Calculations on LiGaSi2O6 (space group #15) with LDA yield a calculated band gap of 4.5 eV.

With r2SCAN, we obtain for the (1 0 0) facet of CsRbBr2F2 (space group #107) (10.4 Å thick film) a calculated band gap of 2.3 eV.